First-principles data

Ge(100)-(2×1), with one H on each dimer atom, gain peak (mostly the rock of CH3 bonded to N; the highest in wavenumber of 3 such) in the infrared difference spectrum (after less before, reacting groups only, field normal to the surface, 20 cm-1 line width) of the step Ge-H* + Hf(NMe2)4 → Ge-Hf(NMe2)3* + HNMe2, 1.3 nm² cell by r2SCAN+rVV10 (remark: not checked against measurements; this method's intensities are noisy on Si and Ge, and weak ones by twofold or more; the product may have lower forms) → IR intensity increase ΔI per cell, as one line of the same peak height 16 km/mol
fully H-covered Si(111) surface (one terminal H per first-layer Si), gain peak (mostly the symmetric C-H stretch of CH3 bonded to Si) in the infrared difference spectrum (after less before, reacting groups only, field normal to the surface, 20 cm-1 line width) of the step Si-H* + SiMe3(NMe2) → Si-SiMe3* + HNMe2, 1.2 nm² surface cell by r2SCAN+rVV10 (remark: not checked against measurements; this method's intensities are noisy on Si and Ge, and weak ones by twofold or more; the product may have lower forms) → IR intensity increase ΔI per cell, as one line of the same peak height 14 km/mol
α-cristobalite SiO2(101) with 4.9 single silanols per nm², gain peak (mostly the antisymmetric deformation of CH3 bonded to C) in the infrared difference spectrum (after less before, reacting groups only, field normal to the surface, 20 cm-1 line width) of the step O-H* + Mo(NtBu)2(NMe2)2 → O-Mo(NtBu)2(NMe2)* + HNMe2, 1.6 nm² cell by r2SCAN+rVV10 (remark: not checked against measurements; the product may have lower forms) → IR intensity increase ΔI per cell, as one line of the same peak height 16 km/mol
β-Si3N4(0001) with 6.0 NH2/nm² and 6.0 NH/nm², gain peak (mostly the scissor of NH2 bonded to Si) in the infrared difference spectrum (after less before, reacting groups only, field normal to the surface, 20 cm-1 line width) of the step N-H* + MoF6 → N-MoF5* + HF, 1.5 nm² surface cell by r2SCAN+rVV10 (remark: not checked against measurements; the product may have lower forms) → IR intensity increase ΔI per cell, as one line of the same peak height 120 km/mol
pristine Ru(0001), gain peak (mostly the umbrella of CH3 bonded to N) in the infrared difference spectrum (after less before, reacting groups only, field normal to the surface, 20 cm-1 line width) of the step Hf(NMe2)4 → Hf(NMe2)3* + NMe2*, 1.0 nm² surface cell by r2SCAN+rVV10 (remark: not checked against measurements; the product may have lower forms) → IR intensity increase ΔI per cell, as one line of the same peak height 1.8 km/mol
bare m-HfO2(-111), gain peak (mostly the rock of CH3 bonded to N; the 2nd highest in wavenumber of 3 such) in the infrared difference spectrum (after less before, reacting groups only, field normal to the surface, 20 cm-1 line width) of the step SiMe3(NMe2) → SiMe3* + NMe2*, 1.3 nm² surface cell by r2SCAN+rVV10 (remark: not checked against measurements; the product may have lower forms) → IR intensity increase ΔI per cell, as one line of the same peak height 3.3 km/mol
hydroxylated α-Al2O3(0001) with a bridging OH density of 15.3 nm⁻², gain peak (mostly the O-H stretch of OH bonded to two Al and Hf) in the infrared difference spectrum (after less before, reacting groups only, field normal to the surface, 20 cm-1 line width) of the step O-H* + Hf(OMe)4 → O-Hf(OMe)3* + MeOH, 1.4 nm² surface cell by r2SCAN+rVV10 (remark: not checked against measurements; the product may have lower forms) → IR intensity increase ΔI per cell, as one line of the same peak height 3.5 km/mol